Formula	Symmetry	Method	Remark	Formation energy [eV/atom]
trigonal Pb2Si4C5Ge	P3m1	r²SCAN	doubtful: it includes the strain energy of another functional's geometry	0.32
tetragonal PtAg	P4/mmm	LDA	-	0.05
rhombohedral LiAgF2	R-3m	LDA	-	-2.15
trigonal LaScO3	P3m1	GGA-PBE	-	-3.32